When In3AsSe2S (space group Pmn2_1) is calculated with r²SCAN+rVV10, the elastic constant C11 is 76.0 GPa, the elastic constant C12 is 8.7 GPa, the elastic constant C13 is 21.9 GPa, the elastic constant C22 is 58.3 GPa, the elastic constant C23 is 22.7 GPa and the elastic constant C33 is 40.0 GPa.